DFT results

r2SCAN+rVV10 gives C12H8ClFN4O7 in P-1 a mean Bader basin volume (C) of 9.4 Å³, a mean Bader basin volume (H) of 4.4 Å³, a mean Bader basin volume (O) of 15.4 Å³, a mean Bader basin volume (N) of 8.4 Å³, a mean Bader basin volume (Cl) of 30.8 Å³ and a mean Bader basin volume (F) of 14.6 Å³.

DFT-r2SCAN predicts that Mn3Mo3B4 in Amm2 has a log moment slope with log volume of 1.89 and a hydrostatic bulk modulus of 248 GPa.

r2SCAN+rVV10 gives NpCu2Li2Te4 in C2/m a mean Bader basin volume (Li) of 4.3 Å³, a mean Bader basin volume (Cu) of 15.2 Å³, a mean Bader basin volume (Np) of 22.0 Å³ and a mean Bader basin volume (Te) of 41.8 Å³.

DFT-r2SCAN gives PtPdCa in Imma a formation energy of -0.88 eV/atom.

r2SCAN+rVV10 gives C13H7Cl2N2O2 in P-1 a computed band gap of 1.09 eV.

DFT-r2SCAN predicts that La2Au2Ga in P4/mbm has a mean Bader charge (La) of 1.54 e, a mean Bader charge (Au) of -1.27 e and a mean Bader charge (Ga) of -0.53 e.

r2SCAN+rVV10 shifted to the HSE06 gap predicts that UTl5Se5 in C2/m has a refractive index at long wavelengths of 3.08, an electronic permittivity of 9.49, a refractive index at 589 nm of 3.55, a birefringence at long wavelengths of 0.197, a birefringence at 589 nm of 0.533 and an onset of direct absorption at 1 per μm of 1.63 eV.

DFT-r2SCAN gives GaHf4PN2 in P-6m2 a reflectance (450 nm) of 52 %, a reflectance (550 nm) of 52 %, a reflectance (633 nm) of 52 % and a reflectance (650 nm) of 53 %.

r2SCAN+rVV10 gives SnPo in R3m a mean Bader basin volume (Sn) of 28.5 Å³ and a mean Bader basin volume (Po) of 40.1 Å³.

DFT-r2SCAN predicts that FeCrB2 in Pmc2_1 has a resistivity times mean free path along worst axis of 20.8 ×10⁻¹⁶ Ω m² and a spin polarisation of current of -32 %.

r2SCAN shifted to the HSE06 gap gives CaZrO3 (calcium zirconium oxide) in I4/mcm an onset of direct absorption at 1 per μm of 5.71 eV, a computed onset above band gap of 0.35 eV, an onset of direct absorption at 10 per μm of 5.93 eV, a direct absorption at 589 nm of 0.00 per μm and an efficiency of an ideal solar cell 0.5 μm thick by direct absorption of 0.0 %.

DFT-r2SCAN gives cubic Laves phase Mg2Nd a wavelength (dip in reflectance) of 570 nm and a reflectance (dip in reflectance) of 49 %.

DFT-r2SCAN predicts that RuTbAsO in P4/nmm has a permittivity at 633 nm (ε1) of 17 and a permittivity at 633 nm (ε2) of 13.

DFT-HSE06 predicts that Pu2CrRb3Se6 in C2/m has a computed least direct gap of 1.52 eV.

r2SCAN+rVV10 shifted to the HSE06 gap predicts that AuRbH2F8 in C2/m has a refractive index at long wavelengths of 1.59, an electronic permittivity of 2.52, a refractive index at 589 nm of 1.62, a birefringence at long wavelengths of 0.052, a birefringence at 589 nm of 0.054 and a Abbe number of 29.

r2SCAN + SOC predicts that Mn5V6Ge in Immm has an orbital moments (spins along a, Ge) of -0.002 μB and an orbital moments (spins along b, Ge) of -0.002 μB.